Simulation summary

ordered Hf0.25Zr0.75Pd2 (space group Immm)
functional: r2SCAN meta-GGA
DOS within ~0.4 eV of EF: 0.515 states/eV per atom
maximum phonon frequency at Γ (simulation cell): 194.3 cm^-1
E_mix (ref. HfPd2 and ZrPd2, both I4/mmm): 0.196 meV/atom

Lu3ScB8 (space group P6/mmm)
functional: DFT (PBEsol)
DOS within ~0.4 eV of EF: 0.288 states/eV per atom

La2CoNiSe6 (space group R-3)
functional: r2SCAN meta-GGA
DOS within ~0.4 eV of EF: 0.512 states/eV per atom

ordered Sn3.5Ge3Si0.5Pb (space group Pm)
functional: DFT-LDA
DOS within ~0.4 eV of EF: 0.081 states/eV per atom
E_mix (ref. Sn7Ge6Si3 and Sn7Ge6Pb3, both Pm): 8.903 meV/atom

Cd2SnHgS2Te2 (space group Cm)
functional: HSE06 hybrid DFT
DOS within ~0.4 eV of EF: 0.058 states/eV per atom

Y6In2GaP3 (space group C2/m), biaxial ε∥ = -0.5%, (010) plane
functional: r2SCAN meta-GGA
DOS within ~0.4 eV of EF: 0.439 states/eV per atom
elastic strain energy: 0.507 meV/atom
mean biaxial stress (tension positive): -0.649 GPa

NiIn (space group P63/mmc)
functional: DFT-LDA
DOS within ~0.4 eV of EF: 0.580 states/eV per atom

PtPdAgGa (space group Cmm2)
functional: HSE06 hybrid DFT
DOS within ~0.4 eV of EF: 0.231 states/eV per atom

NiSbAs (space group P21/c), on the lattice of IrSbAs
functional: DFT-LDA
DOS within ~0.4 eV of EF: 0.525 states/eV per atom

LaSc2Al3N6 (space group P3m1), with the lattice vectors of YSc2Al3N6
functional: TASK
DOS within ~0.4 eV of EF: 0.096 states/eV per atom

CsCl-type RhIn (space group Pm-3m)
functional: DFT-LDA
DOS within ~0.4 eV of EF: 0.502 states/eV per atom

ordered Sc3Ta0.5Nb0.5O (space group Fm-3m)
functional: r2SCAN meta-GGA
DOS within ~0.4 eV of EF: 1.079 states/eV per atom
maximum phonon frequency at Γ (simulation cell): 407.3 cm^-1
E_mix (ref. Sc3NbO and Sc3TaO, both Pm-3m): -0.060 meV/atom

La2Y2BiSb (space group Imma)
functional: HSE06 hybrid DFT
DOS within ~0.4 eV of EF: 0.658 states/eV per atom
E_mix (ref. LaYBi and LaYSb, both P4/nmm): 2.100 meV/atom

CoPt3Si8 (space group Cmmm)
functional: r2SCAN+SOC
DOS within ~0.4 eV of EF: 0.156 states/eV per atom

Fe2RuCo3Ga6 (space group C2/m)
functional: SOGGA11
DOS within ~0.4 eV of EF: 0.971 states/eV per atom
spin polarization around the Fermi energy: -14.04 %
maximum local spin moment: 0.402 μ_B

WHfMo2S8 (space group P-6m2)
functional: HSEsol+SOC
DOS within ~0.4 eV of EF: 0.080 states/eV per atom

ordered Zr0.5Ti0.5W2Mo3 (space group C2/m)
functional: HSE06 hybrid DFT
DOS within ~0.4 eV of EF: 0.503 states/eV per atom

RhPdZnGa (space group Cmm2)
functional: r2SCAN+SOC
DOS within ~0.4 eV of EF: 0.324 states/eV per atom

Pd2InF8 (space group C2/m), +1% [010] uniaxial strain, lateral dimensions fixed
functional: optB88-vdW
DOS within ~0.4 eV of EF: 0.242 states/eV per atom

Ge3In2S6 (space group R3m)
functional: r2SCAN meta-GGA
DOS within ~0.4 eV of EF: 0.144 states/eV per atom

Ta2CSeTe (space group Cm)
functional: r2SCAN+rVV10
DOS within ~0.4 eV of EF: 0.187 states/eV per atom

TaMoSi4C6 (space group P3m1)
functional: LAK
DOS within ~0.4 eV of EF: 0.279 states/eV per atom

ZrSe (space group P4/nmm)
functional: vdW-DF3-opt1
DOS within ~0.4 eV of EF: 0.600 states/eV per atom

Mo3WN2 (space group Pmm2)
functional: r2SCAN meta-GGA
DOS within ~0.4 eV of EF: 0.385 states/eV per atom
maximum phonon frequency at Γ (simulation cell): 581.8 cm^-1
E_mix (ref. Mo2N and W2N, both Pmmn): -11.74 meV/atom

TaNbPt2S6Se2 (space group Cm)
functional: HSE06+D3(BJ)
DOS within ~0.4 eV of EF: 0.229 states/eV per atom
E_mix (ref. NbPtS3Se and TaPtS3Se, both Pm): -0.066 meV/atom

ZrTi5AgIn (space group Pmm2)
functional: r2SCAN meta-GGA
DOS within ~0.4 eV of EF: 1.104 states/eV per atom
maximum phonon frequency at Γ (simulation cell): 303.6 cm^-1
E_mix (ref. Zr6AgIn and Ti6AgIn, both Pm-3): 23.61 meV/atom

VMo2TaS8 (space group Pmm2), [010], [100] shear strain component = +4.5%
functional: r2SCAN+D3(BJ)
DOS within ~0.4 eV of EF: 0.470 states/eV per atom
elastic strain energy: 1.295 meV/atom
shearing stress (τ): 0.449 GPa

Pd4InGaAl4 (space group C2/m)
functional: HSE06 hybrid DFT
DOS within ~0.4 eV of EF: 0.216 states/eV per atom

ordered Mg0.25Cd0.75Ge2 (space group R-3m)
functional: r2SCAN meta-GGA
DOS within ~0.4 eV of EF: 0.254 states/eV per atom
maximum phonon frequency at Γ (simulation cell): 266.6 cm^-1
E_mix (ref. MgGe2 and CdGe2, both R-3m): 8.494 meV/atom

SnPbSi2CGe3 (space group Cm)
functional: r2SCAN meta-GGA
DOS within ~0.4 eV of EF: 0.108 states/eV per atom
maximum phonon frequency at Γ (simulation cell): 665.0 cm^-1
E_mix (ref. Sn2Si2CGe3 and Pb2Si2CGe3, both Cm): 18.72 meV/atom

rock-salt LaS (space group Fm-3m)
functional: DFT (PBEsol)
DOS within ~0.4 eV of EF: 0.527 states/eV per atom
maximum phonon frequency at Γ (simulation cell): 267.9 cm^-1

ordered FeAl0.75Ga0.25Ge (space group I4mm)
functional: HSE06 hybrid DFT
DOS within ~0.4 eV of EF: 0.319 states/eV per atom
Voigt–Reuss–Hill shear modulus: 94.98 GPa
Hill-averaged Young's modulus: 235.3 GPa
maximum phonon frequency at Γ (simulation cell): 376.7 cm^-1
E_mix (ref. FeAlGe and FeGaGe, both P4/nmm): -0.745 meV/atom
Poisson's ratio (Voigt–Reuss–Hill average): 0.238